Crystal, Space group, Case, Theory, Remark, Result
InGaZnO₄, P2/m, "nitrogen at the oxygen position (NO), Ga and Zn ordered in rows, charge +1, spin 1, on the O site with 2 Ga and 2 Zn at a mean 1.99 Å, about Cs symmetry, nucleus: O with 1 Zn at 1.97 Å and 3 In at 2.17 to 2.18 Å, 2.84 Å from the atom with the most spin, mean of 2 alike", DFT-HSE06, this charge is never the stable one, oxygen-17 hyperfine interaction tensor eigenvalue closest to zero -2.48 MHz; ¹⁷O A-tensor eigenvalue of intermediate magnitude -2.96 MHz; oxygen-17 hyperfine interaction tensor eigenvalue farthest from zero -22.7 MHz; core-polarisation term of the isotropic ¹⁷O HFCC 5.72 MHz
the Si adatom on Si-terminated MnP-type RhSi(001), -, "ideal cut, lowest-energy termination", RPBE, not checked against measurements; its lowest form is Si vacancy plus 2 × Si adatom; a lower form of the defect may exist; this ideal face wouldn't be stable in equilibrium, "E_form^eff (T = 300 °C, vs. bulk crystal at exact stoichiometry) -0.25 eV"
polar Pca2₁ HfO₂ containing Y on 6.25% of cation sites together with compensating O-site vacancies on 1.56% of O sites, -, "(001)-oriented film, ε = 0% (biaxial), one Hf₃₀Y₂O₆₃ special quasirandom structure, monodomain, x1 along the long cell axis, x3 along P referenced to fluorite", DFT (LDA), not checked against measurements, "d33,f (clamped film, out-of-plane) -3.59 pm/V"
amorphous ZrO2 on amorphous Al2O3, -, O atom (bonded to 2 Al at 1.73 to 1.76 Å with an angle of 115°; 3.3 Å from the defect's centre; 4.7 Å into the amorphous Al2O3 from the interface) at an O vacancy (charge 0; 5.2 Å into the amorphous Al2O3 from the interface) in a stack, r2SCAN ΔSCF on HSE06 geometries, atoms' shifts narrowly missed their lab check; one small model of the interface; includes this model's interface dipole, O 1s core-level shift with respect to the mean binding energy in the interior of a-ZrO₂ without the defect 0.33 eV
MgO, -, "boron at the magnesium position next to an oxygen monovacancy (BMg–VO), charge +3, Cs symmetry, local vibrational mode: the 2nd highest of 4", PBEsol at r2SCAN's lattice, "its lab check passed, but had no case like this", mode frequency (harmonic) 1131 cm-1
Ir(111)-(2×2) with 0.25 ML of O in fcc sites, -, "N atom (bonded to N and C) of intact adsorbed benzotriazole, adsorbed at an areal density of 0.98/nm²", PBEsol ΔSCF on r2SCAN+rVV10 geometries, not checked against measurements, "core-level N 1s binding-energy shift (relative to N bonded to N and C in gaseous benzotriazole, after adding the adsorbate-free surface's work function) -0.69 eV"
gas-phase reaction Al(CH3CH(CH2)CH3)F2 → Al(CH3)F2 + CH3CHCH2, -, -, r2SCAN+rVV10//PBE0-D3(BJ), the same calculation in ωB97M-V missed its lab check, reaction enthalpy at 298 K 82.1 kJ mol⁻¹
wurtzite AlN with Si on 6.25% of the cation sites and compensating vacancies on 2.08% of the cation sites, -, "(0001) film at -2% biaxial strain, one quasi-random Al44Si3N48 cell, single domain", r2SCAN+rVV10, this method missed its lab check, "d33,f (clamped film, out-of-plane) 2.74 pm/V"
gas-phase reaction Hf(NEtMe)4 → Hf(NEtMe)3 + NEtMe, -, -, a collision-limit estimate on ωB97M(2)//PBE0-D3(BJ), not checked against measurements, upper bound on log10(k∞/s⁻¹) at 200 °C -23.4; upper bound on log10(k∞/s⁻¹) at 300 °C -15.7; upper bound on log10(k∞/s⁻¹) at 400 °C -10.3
amorphous oxide of In and Ga in the atomic ratio 2:1, -, "O atom (bonded to 2 In and 1 Ga at 1.86 to 2.13 Å) (the higher in coupling of 2 such), pristine, quenched model 1", LAK on r2SCAN geometries, such values missed their lab check; a learned potential made the glass, ¹⁷O C_Q 5.36 MHz
4H-SiC, -, "manganese at the silicon position (MnSi), 4H polytype, charge +1, spin 1, on the hexagonal site of Si, about C3v symmetry, nucleus: C with 4 Si at 1.88 to 1.89 Å, 4.74 Å from the atom with the most spin, mean of 6 alike", r2SCAN on HSE06 geometries, may be spin-contaminated; in a test radical the isotropic part was over 25% off the all-electron value, isotropic ¹³C hyperfine coupling constant -0.38 MHz; anisotropic ¹³C HFC A_aniso (A∥ = A_iso + 2A_aniso) -0.37 MHz
diffusion of the Al self-interstitial along the coincidence interface of Al-terminated θ-CuAl2(001) with two sheets of graphene, -, "near-coincidence match of 3:20 surface cells, in-plane rotation 15°, misfit accommodated by straining graphene 3.5% and -0.4%", rev-vdW-DF2, "the same calculation in r2SCAN missed its lab check; an idealized interface; the defect's lowest form includes an antisite, and might come apart", "excess migration barrier over bulk for the easiest direction -0.46 eV; migration barrier in the easiest direction minus the bulk's, plus the segregation energy -0.88 eV"
one N-for-Al substitution 5.3 Å deep in Al₃Ta(110) with Al termination, -, N moves off-site on relaxation, rev-vdW-DF2, -, height of the nitrogen atom over the uppermost atoms of the pristine surface -5.31 Å; distance of N from the ideal lattice position 2.26 Å; closest nitrogen–aluminum contact distance 1.93 Å; closest nitrogen–tantalum contact distance 2.05 Å; N Bader charge -2.19 e; maximum atomic displacement d_max in the host 0.21 Å
phosphosilicate glass with one P to eight Si (modelled as Si32P4O74), -, "one HF molecule, at one cell's bottleneck, in a ring of 7 Si and 7 O atoms, centred 2.52 Å from the nearest atom of the undisturbed glass, closest contact H to O 1.80 Å", rev-vdW-DF2 on r2SCAN+rVV10 geometries, not checked against measurements; the glass is a bond-switching model, "activation energy for permeation, from the gas phase to the top of the easiest path through the glass -0.18 eV; energy barrier for diffusion along the easiest path through the glass (highest point minus lowest-energy site) 0.50 eV"
"alpha-cristobalite SiO₂ (101) surface, single silanol coverage 4.9 /nm²", -, "reaction O-Ru(C5H5)* + H2 → O-RuH* + CpH (co-reactant's ligand exchange; following O-H* + RuCp2 → O-Ru(C5H5)* + CpH; the grafted Ru is bonded to one O and one OH of the surface), surface supercell of 1.63 nm²", ωB97M-V//r2SCAN+rVV10, not checked against measurements, "reactant adsorption energy (negative if bound) -0.39 eV; energy of reaction between isolated reactants and isolated products 2.83 eV; energy of reaction from isolated reactants to isolated products, at the best site identified 2.56 eV; pre-desorption reaction energy, from separated reactants to adsorbed products 0.36 eV; ΔE_des of the gaseous product 2.47 eV"
bare anatase TiO₂(101) slab, -, "ordered monolayer of the thiol C4H10S (R-SH → RS* + H*, R = butyl, H* on a surface anion), packing density 2.58 molecules/nm², 1 per supercell", rev-vdW-DF2, "this kind of calculation missed its lab check; such tilts were far too large; protons moved, so the layer isn't quite the equation's product", off-normal tilt of the molecular chains 70 deg
clean C54-TiSi₂(001) surface, -, "full inhibitor layer of acetylacetone (enol) (bound by Hacac → C5H7O2* + H*), 1.57 nm² slab cell, inhibitor loading 2.6 molecules/nm²", rev-vdW-DF2//r2SCAN+rVV10, r2SCAN+rVV10 missed its lab check on layers' densities and losses; the slab has a lower form, mean reaction energy per molecule -2.73 eV; reaction energy for re-adsorption of the most weakly bound molecule -2.70 eV
β-Si3N4, P63/m, "vacancy of Si, net spin 0 μB at charge -2 and 1 μB at charge -3", DFT-r2SCAN, this method missed its lab check, transition level ε(2−/3−) measured from the VBM 2.10 eV; transition level ε(2−/3−) measured down from the CBM 2.88 eV
diamond cubic Si, Fd-3m, "Zn on Si's site next to interstitial Fe, charge 0, spin 2, about Cs symmetry, nucleus: Si with 3 Si at 2.34 to 2.35 Å, 1 Zn at 2.43 Å and 1 Fe at 2.74 Å, 2.74 Å from the atom with the most spin", DFT-HSE06, the isotropic part lacks core polarization, ²⁹Si isotropic hyperfine coupling constant -14.1 MHz; ²⁹Si dipolar hyperfine coupling T (A∥ = a_iso + 2T) -1.41 MHz
isolated P⁰–Ag⁰ atom pair, -, best candidate found for the electronic ground state, scalar-relativistic r2SCAN, -, HOMO energy at 1.2 Å -5.42 eV; HOMO energy at 1.3 Å -5.56 eV; HOMO energy at 1.4 Å -5.65 eV; HOMO energy at 1.5 Å -5.71 eV; HOMO energy at 1.6 Å -5.74 eV; HOMO energy at 1.8 Å -5.72 eV
reaction Ru(dmpd)2(g) + 14 HCOOH(g) → Ru(s) + 28 CO(g) + 25 H2(g), -, "dmpd: 2,4-dimethylpentadienyl", r2SCAN+rVV10//rev-vdW-DF2, "this method missed its lab check, putting depositions too far uphill", E_elec(products) − E_elec(reactants) 38.80 eV; reaction free energy at 200 °C with each gas at 1 bar 7.27 eV; reaction free energy at 300 °C with each gas at 1 bar 2.03 eV; reaction free energy at 400 °C with each gas at 1 bar -3.25 eV
gas-phase reaction InCl2Br → InClBr + Cl, -, -, a collision-limit estimate on r2SCAN-D4//PBE0-D3(BJ), not checked against measurements, upper bound on log10(k∞/s⁻¹) at 200 °C -21.6; upper bound on log10(k∞/s⁻¹) at 300 °C -14.8; upper bound on log10(k∞/s⁻¹) at 400 °C -10.1
pristine W(110), -, "inhibitor layer of 1,3-diisopropylimidazol-2-ylidene (bound by IiPr → C9H15N2* + ½ H2), 1.48 nm² slab cell, inhibitor loading 0.7 molecules/nm²", r2SCAN+rVV10, -, fraction of the surface shadowed by the molecules' van der Waals spheres 0.37; diameter of the largest opening between the molecules 6.7 Å; mean height of the topmost atoms of the molecules above the surface 4.6 Å
Rh, Fm-3m, "freestanding 1.21 nm (110) film, 9 atomic planes, ordered array of 9.8 O adatoms per nm² on the upper surface, at 300 K, current flow in the [1-10] direction", DFT-r2SCAN, "not checked against measurements; magnetic here, unlike the bulk, perhaps spuriously; functionals differ widely on its moments; another spin state competes", "ballistic conductance divided by width (Gb/W) 23.2 G₀/nm; ballistic conductance per unit cross-sectional area 1.49 ×10¹⁵ S/m²; ballistic conductance per area normalized to the bulk value 0.643; fraction of bulk conductivity at the same constant scattering time 0.447; majority-spin fraction of the ballistic conductance 53 %; G_bal/G_bal,clean along the same crystal direction 0.892"